Simulation summary

r²SCAN + Landauer transport predicts that interstitial C at the asymmetric 40.5° grain boundary (5 -14 3)/(-5 -13 6) (Σ23) in bcc Mo (site ranked 2 of 82 from the most stable by a learned potential, 0.66 solute atoms per nm²) (remark: this method missed its lab check on pure metals' clean boundaries) has a RA_doped − RA_clean of 0.074 fΩ m², an area-normalized resistance of 1.00 fΩ m², a mean electron reflection probability for incidence from the (5 -14 3) grain of 55.3 %, a mean electron reflection probability for incidence from the (-5 -13 6) grain of 54.6 % and a conductance per area from the Landauer formula of 0.5487 ×10¹⁵ S/m².

r²SCAN + Landauer transport predicts that cobalt at the Σ3 (111) coherent twin boundary with a [1-10] tilt axis in fcc copper (on Cu sites, solute coverage 6.02 atoms/nm²) (remark: this method missed its lab check on pure metals' clean boundaries; the solute hardly binds there; the solute's site lies off the boundary plane; the functionals differ widely on the added resistance; what a magnetic solute adds depends strongly on the functional; may not be converged) has a RA_doped − RA_clean of 0.0695 fΩ m², an area-normalized resistance of 0.0947 fΩ m², an electron reflection coefficient R (mean) of 9.56 % and a conductance per area from the Landauer formula of 1.010 ×10¹⁵ S/m².

PBEsol + Landauer transport gives W at the (10-12)[1-210] symmetric tilt grain boundary in hcp Ru (substituting for Ru, 2.92 solute atoms per nm²) (remark: the same calculation in r2SCAN missed its lab check on pure metals' clean boundaries; may not be converged) a RA_doped − RA_clean of -0.004 fΩ m², an area-normalized resistance of 0.540 fΩ m², an electron reflection coefficient R (mean) of 48.3 % and a conductance per area from the Landauer formula of 0.8942 ×10¹⁵ S/m².